{"compound": "gallium(III) antimonide", "space_group": "I-4m2", "method": "LDA", "remark": "doubtful: it includes the strain energy of another functional's geometry", "E − E_WZ [meV/atom]": 135.1}
{"compound": "zinc-blende ZnS", "space_group": "F-43m", "method": "LDA", "E − E_WZ [meV/atom]": -3.27}